First-principles data

HSE06+D3(BJ) run on InAsS3 (Pnma), Sb substituting for As, 1 in 8 (remark: doubtful: it includes the strain energy of another functional's geometry) finished: energy of substitution = -0.65 eV
DFT-HSE06 run on HfNiP (P-6m2), Al substituting for Ni, 1 in 12 finished: energy of substitution = 2.09 eV
rVV10 run on 1T-S2V (P-3m1), vanadium-site Sn (Sn_V), substitution level 1/9 finished: energy of substitution = 2.35 eV
DFT-r2SCAN run on Ti3SiC (Cmcm), Mn substituting for Ti (14-fold site), 1 in 18 (remark: doubtful: it includes the strain energy of another functional's geometry) finished: energy of substitution = 1.31 eV
DFT-r2SCAN run on β-MgMoO4, Mo-site Cd (CdMo) (site 1 of 2), substitution level 1/4 (remark: doubtful: it includes the strain energy of another functional's geometry) finished: energy of substitution = 11.74 eV
BLYP run on CdTe2Zn (C2), Cd-site Ag (AgCd) (site 2 of 3), substitution level 1/9 (remark: doubtful: it includes the strain energy of another functional's geometry) finished: energy of substitution = 1.15 eV
MACE-MPA-0 (machine-learned potential) run on Mg2RhSr (R3m), Mg-site Ca (CaMg) (site 1 of 2), substitution level 1/16 finished: energy of substitution = 0.15 eV
DFT-PBEsol run on Nb5Si3 (Fmmm), Cr substituting for Si (9-fold site), 1 in 12 finished: energy of substitution = 3.52 eV
vdW-DF run on MgPt5As (P4/mmm), Si substituting for As, 1 in 4 (remark: doubtful: it includes the strain energy of another functional's geometry) finished: energy of substitution = -1.37 eV
r2SCAN+rVV10 run on Ir2La5O12 (C2/m), Ir-site Mn (MnIr), substitution level 1/4 (remark: doubtful: it includes the strain energy of another functional's geometry) finished: energy of substitution = -4.15 eV
DFT-HSE06 run on SrV2O5 (Pmmn), Cr substituting for V, 1 in 8 finished: energy of substitution = 2.67 eV
r2SCAN+rVV10+SOC run on tetragonal YNbO4 (I41/a), Sb substituting for Y, 1 in 8 (remark: doubtful: the cell's symmetry or starting geometry may have kept it from a lower structure) finished: energy of substitution = 8.02 eV
OFR2 run on In4SbTe3 (I4/mmm), Te-site Br (BrTe) (site 2 of 2), substitution level 1/12 (remark: doubtful: it includes the strain energy of another functional's geometry) finished: energy of substitution = -0.50 eV
TM run on Pt2Cu4Al9 (R3), Pb substituting for Pt (site 2 of 2), 1 in 4 (remark: doubtful: it includes the strain energy of another functional's geometry) finished: energy of substitution = 5.48 eV
optB88-vdW run on AuIn8La2 (P4/mmm), La-site Ba (BaLa), substitution level 1/8 (remark: doubtful: it includes the strain energy of another functional's geometry) finished: energy of substitution = 0.44 eV
HSE06+D3(BJ) run on O1-NiO2, O-site Se (SeO), substitution level 1/18 (remark: doubtful: it includes the strain energy of another functional's geometry) finished: energy of substitution = 0.97 eV
BEEF-vdW run on CaGeO3 wollastonite, Ge-site Au (AuGe) (site 2 of 3), substitution level 1/6 (remark: doubtful: it includes the strain energy of another functional's geometry) finished: energy of substitution = 7.16 eV
DFT-PBEsol run on Sc6Si2C (Fm-3m), Zr substituting for Sc, 1 in 24 finished: energy of substitution = 0.12 eV
SevenNet-l3i5 (machine-learned potential) run on Mg3Pb4S3Se4 (Cm), Cl substituting for Se (site 4 of 4), 1 in 12 finished: energy of substitution = -0.92 eV
DFT-r2SCAN run on T′-La2CuO4 (I4/mmm), Ca substituting for Cu, 1 in 5 finished: energy of substitution = -4.20 eV
PET-OMat-S+D3(BJ) (machine-learned potential) run on M-O4TaY (C2/c), Ta-site Sn (SnTa), substitution level 1/4 finished: energy of substitution = 6.33 eV
r2SCAN+SOC run on AsAuN2Ti4 (P-6m2), As-site P (PAs), substitution level 1/4 finished: energy of substitution = -0.54 eV
DFT-r2SCAN run on Al3BP3As (Pmm2), Sn substituting for P (next to 2 Al and 2 B), 1 in 12 finished: energy of substitution = 2.06 eV
DFT-r2SCAN run on rock-salt InTe, In-site Ir (IrIn), substitution level 1/16 (remark: doubtful) finished: energy of substitution = 0.85 eV
DFT-PBEsol run on AlAs (P42/mnm), Sb substituting for As, 1 in 16 finished: energy of substitution = 0.79 eV
DFT-r2SCAN run on Pb6S2Se3Te (Pm), Pb-site Ge (GePb) (site 5 of 6), substitution level 1/12 finished: energy of substitution = 1.17 eV
r2SCAN+D4 run on CdHg3Se3Te (R3m), Hg-site Zn (ZnHg), substitution level 1/12 finished: energy of substitution = -0.98 eV
DFT-r2SCAN run on AlIr7 (Fm-3m), Al-site Hg (HgAl), substitution level 1/4 finished: energy of substitution = 3.74 eV
DFT-HSE06 run on GeLi2S4Sn (Cm), Ge-site Si (SiGe), substitution level 1/4 finished: energy of substitution = -1.04 eV
DFT-HSE06 run on Mo2Nb2S3Se5 (P3m1), Se-site Sb (SbSe) (site 2 of 5), substitution level 1/15 (remark: doubtful: it includes the strain energy of another functional's geometry) finished: energy of substitution = 2.07 eV
DFT-HSE06 run on GaRu2Sc4Sn (R-3m), Sn-site Pb (PbSn), substitution level 1/4 finished: energy of substitution = 0.76 eV
r2SCAN+D3(BJ)-ATM+SOC run on NbS (P-3m1), Nb-site In (InNb), substitution level 1/18 (remark: doubtful: it includes the strain energy of another functional's geometry) finished: energy of substitution = 2.75 eV